Crystal, Symmetry, Theory, Hole eff. mass (directional harmonic avg.) [mₑ], Median photon energy of the optical transitions [eV]
SbAlO3, Cm, r2SCAN meta-GGA, 0.975, 7.405